formula  space group  case  method  remark  result
half-Heusler IrMnSb  -  -  RPBE  -  electronic DOS in a window of about ±0.4 eV centered on the Fermi energy 0.461 states/eV per atom; spin polarisation in the vicinity of the Fermi level 43.25 %; largest local magnetic moment (spin contribution) 3.278 μ_B
Li3N-type sodium nitride  -  O-for-N substitution, sublattice concentration 1/8  r2SCAN  -  electronic DOS in a window of about ±0.4 eV centered on the Fermi energy 0.079 states/eV per atom
rhombohedral antimony  #166  -  PBE  -  electronic DOS in a window of about ±0.4 eV centered on the Fermi energy 0.186 states/eV per atom
NiCu2Al3  P2/m  neutral Cu-on-Ni antisite, 24-atom cell  PBE  -  electronic DOS in a window of about ±0.4 eV centered on the Fermi energy 0.231 states/eV per atom
Au₄CoCuSn₂  #107  -  PBEsol  doubtful: the average over energy may be far from the value at the Fermi level itself, and can even change the other way  electronic DOS in a window of about ±0.4 eV centered on the Fermi energy 0.630 states/eV per atom
lithium iron arsenide  #129  -  PBEsol  -  electronic DOS in a window of about ±0.4 eV centered on the Fermi energy 0.603 states/eV per atom; spin polarisation in the vicinity of the Fermi level -25.76 %; largest local magnetic moment (spin contribution) 0.310 μ_B
Zr10Al3Sb3  P-62m  Zn substituting for Al, 1 in 6  vdW-DF  -  electronic DOS in a window of about ±0.4 eV centered on the Fermi energy 0.688 states/eV per atom
ZrWN₂  #187  -  r2SCAN  -  electronic DOS in a window of about ±0.4 eV centered on the Fermi energy 0.357 states/eV per atom